Computed values

According to HSE06, a 2D sheet of HfSn3Te6S2 has a calculated bandgap of 0.00 eV. According to MS2, Nb6InPb (Pm-3, #200) has a calculated bandgap of 0.00 eV. At the HSE06@PBE level, InGaSSe (Cm, #8) shows a calculated bandgap of 1.41 eV. At the HSE06@PBE level, the (100) face of Ge2Si (Imma, #74) (5.9-Å-thick slab passivated with hydrogen) shows a calculated bandgap of 2.18 eV. According to HSE03, MgCd3S4 (Pm-3m) has a calculated bandgap of 1.00 eV. At the PBE level, the (100) face of Hf2Si (I4/mcm, #140) (d_slab = 9.7 Å) shows a calculated bandgap of 0.00 eV. At the r²SCAN level, GaBNP (R3m) shows a calculated bandgap of 0.93 eV. According to RPBE, B20 NiSi (P213) has a calculated bandgap of 0.00 eV. Experiment gives NiSi (Pnma) a band gap of 0 eV (metallic, no gap).